DFT results

Crystal, Symmetry, Case, Functional, Remark, Electron affinity [eV]
Mo4S5SeTe2, Cm, "sheet, 2 layers", PBE0@PBE, doubtful, 3.1
AlNbO4, Cmmm, "(010) surface, 13.2 Å film", DFT-r2SCAN, -, 5.4
GeSi2, P3m1, "(11-20) surface, 5.9 Å film, hydrogen-capped", DFT (LDA), -, 3.5
Sn2SSe3, P21/m, "sheet, 2 layers", LAK, -, 5.1